DFT results

We ran DFT-r2SCAN on CdRhHf4 (P4/mmm) and found that its mean density of states in a window of roughly ±0.2 eV centred on E_F is 0.615 states/eV per atom, its isotropically averaged Drude plasma energy is 3.796 eV, its ab-plane unscreened plasma frequency is 4.321 eV, its Drude plasma energy ħω_p along the c axis is 2.427 eV, its orientationally averaged ρλ figure of merit is 15.25 10⁻¹⁶ Ω m² and its ρ_0λ within the basal plane is 12.05 10⁻¹⁶ Ω m². We ran MGGAC on Ga2Se2Te (R-3m) and found that its mean density of states in a window of roughly ±0.2 eV centred on E_F is 0.218 states/eV per atom. When ordered YFe2Sn0.5Si1.5 (Amm2) is calculated with DFT-PBEsol (remark: doubtful: it relaxed to a cell whose proportions differ from the given one's by over 8%), the mean density of states in a window of roughly ±0.2 eV centred on E_F is 0.987 states/eV per atom, the spin polarization ratio near the Fermi energy is -32.65 %, the G_H is 54.73 GPa, the E_VRH is 145.5 GPa, the maximum spin magnetic moment on a single atom is 0.328 Bohr magnetons and the Poisson's ratio ν_H in the Hill approximation is 0.329. When Cu3W (P6_3/mmc) (constrained to the WIr3 lattice) is calculated with DFT-PBEsol, the mean density of states in a window of roughly ±0.2 eV centred on E_F is 0.820 states/eV per atom.